DFT results

| Crystal | Symmetry | Functional | E_form [eV/atom] |
|---|---|---|---|
| Na2CdTiF8 | Cmmm | r2SCAN meta-GGA | -3.16 |
| Mg2Sb | P4/nmm, tetragonal | r2SCAN meta-GGA | -0.29 |
| C4H7N3O6 | P21/c | r2SCAN+rVV10 | -0.39 |
| IrCl4F6 | P2_1/c, monoclinic | r2SCAN+rVV10 | -1.12 |
| HfTi2Sn | Cmcm, orthorhombic | r2SCAN meta-GGA | -0.34 |
| TmMgGa | P-62m, hexagonal | r2SCAN meta-GGA | -0.55 |
| Mg3Zr3N | Fd-3m, cubic | r2SCAN meta-GGA | -0.51 |
| Sr2La2MgRu3O12 | P1, triclinic | r2SCAN meta-GGA | -2.46 |
| Cs2SrCd2Te4 | C2/m, monoclinic | r2SCAN+rVV10 | -1.20 |
| C4H6CuN3 | I-42d, tetragonal | r2SCAN+rVV10 | -0.07 |
| CoNi4 | R-3m | r2SCAN meta-GGA | 0.00 |
| CeThPu2N4 | P2/m, monoclinic | r2SCAN meta-GGA | -1.67 |
| VNi14Sn | P4/mmm, tetragonal | r2SCAN meta-GGA | -0.04 |
| Li2EuGeSe3S | Cm, monoclinic | r2SCAN meta-GGA | -1.31 |
| BaPdAg2In4 | R-3m, rhombohedral | r2SCAN meta-GGA | -0.36 |
| KGeTe3 | P-1, triclinic | r2SCAN+rVV10 | -0.47 |
| La2Pd6Sn | P-3m1, trigonal | r2SCAN meta-GGA | -0.79 |
| RbHg2I | Cmcm | r2SCAN+rVV10 | -0.77 |
| ordered Ta0.5Nb0.5S2 | Pm, monoclinic | r2SCAN+rVV10 | -1.22 |
| MgCo4Ga11 | P2/m, monoclinic | r2SCAN meta-GGA | -0.20 |
| K2Ga2As2O7 | Imm2, orthorhombic | r2SCAN meta-GGA | -1.82 |
| NaPt2Se3 | P63mc | r2SCAN meta-GGA | -0.68 |
| Cs2AgIrCl6 | Fm-3m | r2SCAN+rVV10 | -1.44 |
| Cu2GaSbS4 | Pmn21 | r2SCAN meta-GGA | -0.41 |
| Y5Ni6In11 | Cmmm, orthorhombic | r2SCAN meta-GGA | -0.49 |
| Sc6GaTe5 | C2/m, monoclinic | r2SCAN+rVV10 | -1.25 |
| LiBiGe2O6 | C2/c, monoclinic | r2SCAN meta-GGA | -1.75 |
| Tm5Tl3 | P6_3/mcm, hexagonal | r2SCAN meta-GGA | -0.43 |
| CsP2IO8 | C2/m | r2SCAN meta-GGA | -1.68 |
| NbWB2 | Pmc2_1, orthorhombic | r2SCAN meta-GGA | -0.62 |
| La3AuN | Cmcm, orthorhombic | r2SCAN+rVV10 | -0.99 |
| Ni5PdGa2 | Pbam | r2SCAN meta-GGA | -0.28 |